Calculated properties

compound & symmetry & observed & theory & result \\
\hline
gadolinium monotelluride & #221 & - & DFT (PBE) & density 8.47 g/cm³; energy above competing phases 148 meV/atom; cohesive energy 4.34 eV/atom; states at Fermi level 1.51 per eV per atom \\
LiMnSb & #129 & - & DFT (r2SCAN) & density 4.51 g/cm³; energy above competing phases -57 meV/atom; cohesive energy 2.95 eV/atom \\
LiMg$_2$NCl$_2$ & #164 & - & DFT (r2SCAN) & density 2.68 g/cm³; energy above competing phases 30 meV/atom; cohesive energy 3.65 eV/atom \\
CaSiO3 & R-3 & CaSiO3 (phase not stated): density = 2.9 g/cm³ & DFT (r2SCAN) & density 2.91 g/cm³; cohesive energy 6.27 eV/atom \\
Ag$_4$VO$_4$Cl & #129 & - & DFT (r2SCAN) & density 5.47 g/cm³; energy above competing phases 126 meV/atom; cohesive energy 3.89 eV/atom \\
SrBiO$_3$ & #14 & - & DFT (PBE) & density 7.17 g/cm³; energy above competing phases -10 meV/atom; cohesive energy 4.52 eV/atom \\
Cs$_2$Rb$_2$KF$_5$ & #84 & - & DFT (r2SCAN) & density 4.02 g/cm³; energy above competing phases 18 meV/atom; cohesive energy 3.67 eV/atom \\
jacutingaite (HgPt$_2$Se$_3$) & - & density = 10.9 g/cm³ (jacutingaite, synthetic) & r²SCAN+rVV10 & density 10.93 g/cm³; energy above competing phases -55 meV/atom; cohesive energy 3.94 eV/atom; states at Fermi level 0.11 per eV per atom \\
TaCo$_2$B$_3$ & #191 & - & DFT (r2SCAN) & density 10.20 g/cm³; energy above competing phases 390 meV/atom; cohesive energy 6.12 eV/atom; states at Fermi level 0.50 per eV per atom \\
AgPdCrF$_6$ & #146 & - & r²SCAN+U+rVV10 & density 5.17 g/cm³; energy above competing phases 47 meV/atom \\
RaNiO$_2$ & #63 & - & r²SCAN+U & density 7.13 g/cm³; energy above competing phases 47 meV/atom \\
TiNbC$_2$ & #194 & - & DFT (r2SCAN) & density 6.31 g/cm³; cohesive energy 7.34 eV/atom; states at Fermi level 0.36 per eV per atom \\
ThNiAsN & P4/nmm & - & DFT (r2SCAN) & density 9.16 g/cm³; energy above competing phases -113 meV/atom; cohesive energy 5.86 eV/atom; states at Fermi level 0.38 per eV per atom \\
Rb$_2$NiC$_2$ & #164 & - & r²SCAN+rVV10 & density 3.48 g/cm³; cohesive energy 4.30 eV/atom \\
Ag$_3$AlO$_4$ & #218 & - & DFT (r2SCAN) & density 6.70 g/cm³; energy above competing phases 128 meV/atom; cohesive energy 3.99 eV/atom; states at Fermi level 0.46 per eV per atom \\
Cs$_2$AgPdCl$_5$ & #123 & - & r²SCAN+rVV10 & density 4.18 g/cm³; energy above competing phases -16 meV/atom; cohesive energy 3.24 eV/atom \\